Q: What does DFT-HSE06 give for Al at the Si position neighboring B at the C position in 4H-carborundum (4H polytype, charge +1, spin 1/2, on the hexagonal site of Si and the quasi-cubic site of C, about Cs symmetry, nucleus: Si with 3 C at 1.86 to 1.90 Å and 1 B at 1.96 Å, 1.96 Å from the atom with the most spin, mean of 2 alike) (remark: this charge is never the stable one; probably depends on the cell's size; the isotropic part lacks core polarization)?
A: The ²⁹Si isotropic hyperfine coupling constant is 13.4 MHz and the ²⁹Si anisotropic hyperfine parameter b (with A∥ = a + 2b) is -7.81 MHz.

Task: estimate the DFT-HSE06 result for Bi on Si's site next to interstitial N in diamond cubic Si in Fd-3m (charge +1, spin 1/2, about Cs symmetry, nucleus: Si with 1 N at 1.73 Å and 3 Si at 2.30 to 2.56 Å, with the most spin) (remark: sensitive to the k-mesh; the isotropic part lacks core polarization).
Answer: ²⁹Si isotropic hyperfine coupling constant -115 MHz and ²⁹Si anisotropic hyperfine parameter b (with A∥ = a + 2b) -41.4 MHz

Q: What does PBEsol on HSE06 geometries give for Hf at the Si position neighboring P at the Si position in β-trisilicon tetranitride (charge 0, spin 1/2, about C1 symmetry, nucleus: Si with 4 N at 1.66 to 1.74 Å, 3.05 Å from the atom with the most spin) (remark: this charge is never the stable one; the isotropic part lacks core polarization)?
A: The ²⁹Si isotropic hyperfine coupling constant is -42.9 MHz and the ²⁹Si anisotropic hyperfine parameter b (with A∥ = a + 2b) is -2.19 MHz.